Calculated properties

We ran HSE on the yttrium tantalum niobium oxide YTaNb$_2$O$_6$ (Cmcm, no. 63) and found that its theoretical lowest direct bandgap is 1.98 eV and its theoretical band gap with SOC is 1.96 eV.
We ran HSE on Zn3Ge2Te5 (Cm) and found that its theoretical lowest direct bandgap is 1.32 eV and its theoretical band gap with SOC is 1.11 eV.
We ran HSE06+D3 on Ga$_2$GeTe$_2$ (R3m, no. 160) and found that its theoretical lowest direct bandgap is 0.93 eV, its crystal density is 5.67 g/cm³ and its energy above the lowest-energy combination of other phases is 2 meV/atom.
When BF$_3$ (R-3c, no. 167) is calculated with HSE06+D3, the theoretical lowest direct bandgap is 10.66 eV, the crystal density is 1.93 g/cm³ and the energy above the lowest-energy combination of other phases is 9 meV/atom. As measured, BF3 (phase not stated) has a density of 1.87 g/cm³ (143 K, solid, relative density).